We ran SevenNet-l3i5+D3(BJ) (machine-learned potential) on monoclinic Ca2LaNbO6 in C2/m, no. 12 and found that its modulus of rigidity (Hill average) is 48.94 GPa, its aggregate Young's modulus Y (VRH) is 130.2 GPa, its maximum phonon frequency at Γ (simulation cell) is 727.6 cm-1, its Hill-averaged Poisson ratio is 0.331, its longitudinal acoustic velocity (polycrystalline average) is 6.401 km/s and its polycrystalline shear wave velocity is 3.220 km/s.
We ran PET-MAD-S 1.6 (machine-learned potential) on WNb2C3 in Cm and found that its modulus of rigidity (Hill average) is 125.8 GPa, its aggregate Young's modulus Y (VRH) is 324.5 GPa, its Hill-averaged Poisson ratio is 0.289, its longitudinal acoustic velocity (polycrystalline average) is 6.532 km/s, its polycrystalline shear wave velocity is 3.556 km/s and its Debye temperature from elastic constants is 526.5 K.
When orthorhombic Y2RuPdZn in Imm2, no. 44 is calculated with PET-OMat-S (machine-learned potential), the modulus of rigidity (Hill average) is 29.27 GPa, the aggregate Young's modulus Y (VRH) is 79.68 GPa, the Hill-averaged Poisson ratio is 0.361, the longitudinal acoustic velocity (polycrystalline average) is 4.287 km/s, the polycrystalline shear wave velocity is 1.998 km/s and the Debye temperature from elastic constants is 245.1 K.
We ran SevenNet-l3i5 (machine-learned potential) on orthorhombic Y2ScRh3Ni3In3 in Imm2, no. 44 and found that its modulus of rigidity (Hill average) is 27.29 GPa, its aggregate Young's modulus Y (VRH) is 75.51 GPa, its maximum phonon frequency at Γ (simulation cell) is 211.1 cm-1, its Hill-averaged Poisson ratio is 0.384, its longitudinal acoustic velocity (polycrystalline average) is 4.173 km/s and its polycrystalline shear wave velocity is 1.813 km/s.